Computed values

MgCr2Ir3 (No. 123)
functional: DFT-r2SCAN
3d-projected local density of states at the Fermi level per eV per chromium atom: 0.74
5d-projected local density of states at the Fermi level per eV per iridium atom: 0.58

Co5RhTe12 (C2/m)
functional: r2SCAN+rVV10
average Bader volume per Co atom: 12.0 Å3
average Bader volume per Rh atom: 17.4 Å3
average Bader volume per Te atom: 28.6 Å3

Ni2SbSe2 (No. 194)
functional: r2SCAN+rVV10
free-carrier plasma frequency: 3.20 eV
root-mean-square Fermi velocity: 4.19 ×10⁵ m/s
resistivity–mean free path product (ρλ): 20.8 ×10⁻¹⁶ Ω m²
lowest plasma frequency ωp: 2.15 eV
highest plasma frequency ωp in any direction: 3.61 eV
product of resistivity and electron mean free path along the most favourable axis: 16.3 ×10⁻¹⁶ Ω m²

YCo5P3 (No. 62)
functional: DFT-r2SCAN
mean net atomic charge of Y from Bader analysis: 1.71 e
mean net atomic charge of Co from Bader analysis: 0.10 e
mean net atomic charge of P from Bader analysis: -0.73 e